Calculated properties

| crystal | symmetry | functional | density of states N(E) averaged over approximately EF ± 0.2 eV [states/eV per atom] | Fermi velocity averaged over the Fermi surface [10⁵ m/s] | orientationally averaged unscreened plasma frequency [eV] | in-plane Drude plasma frequency [eV] | c-axis unscreened plasma energy [eV] | ρ0λ averaged over transport directions [10⁻¹⁶ Ω m²] |
|---|---|---|---|---|---|---|---|---|
| TiTaWPt | P4mm | vdW-DF2 | 0.779 | 3.461 | 4.213 | 4.308 | 4.018 | 11.86 |